Calculated properties

the gas-phase protolysis WO2Cl2 + CH3OH → WO2(CH3O)Cl + HCl was studied in PW6B95-D3(BJ)//ωB97X-D3(BJ) (remark: the same calculation in ωB97M-V missed its lab check on activation energies), where its activation enthalpy at 298 K (from separated reactants, singlet path) equals 22.2 kJ/mol.

Within r2SCAN-D4//PBE0-D3(BJ), the gas-phase reaction GaH2(NHtBu) → GaH + tBuNH2 (remark: not checked against measurements) is found to have an activation enthalpy at 298 K (one step) of 227.5 kJ/mol.

the gas-phase ligand exchange Si(CH3)3(N(CH3)2) + AlCl3 → SiCl(CH3)3 + Al(N(CH3)2)Cl2 was studied in ωB97M-V//ωB97X-D3(BJ) (remark: not checked against measurements; the saddle lies below the separated products), where its activation enthalpy at 298 K (from separated reactants, singlet path) equals -14.9 kJ/mol.

the gas-phase addition of CH4 to WO2Cl2 to form W(CH3O)(OH)Cl2 was studied in PW6B95-D3(BJ)//ωB97X-D3(BJ) (remark: not checked against measurements; strong spin-orbit coupling is left out), where its activation enthalpy at 298 K (from separated reactants, singlet path) equals 374.6 kJ/mol.

the gas-phase oxidative addition of CH4 to Rh(acac) giving RhH(acac)(CH3) (acac: acetylacetonate) was studied in ωB97M-V//ωB97X-D3(BJ) (remark: this method missed its lab check on activation energies; a ground state's spin is unsure), where its activation enthalpy at 298 K (from separated reactants, singlet path) equals -10.9 kJ/mol.

the gas-phase reaction GaMe2(nBu) → GaHMe2 + C4H8 (C4H8: 1-butene) was studied in ωB97M(2)//PBE0-D3(BJ) (remark: the same calculation in ωB97M-V missed its lab check), where its activation enthalpy at 298 K (one step) equals 137.3 kJ/mol.

the gas-phase reaction P(NHtBu)3 → P(NH2)(NHtBu)2 + Me2C=CH2 was studied in CCSD(T)//PBE0-D3(BJ) (remark: not checked against measurements), where its activation enthalpy at 298 K (one step) equals 285.6 kJ/mol.

Within PBE0-D3(BJ), the gas-phase reaction SiCl3(NiPr2) → SiCl3(NHiPr) + propene (remark: not checked against measurements) is found to have an activation enthalpy at 298 K (one step) of 271.9 kJ/mol and an activation entropy at 298 K and 1 bar (one step) of 13 J/(mol K).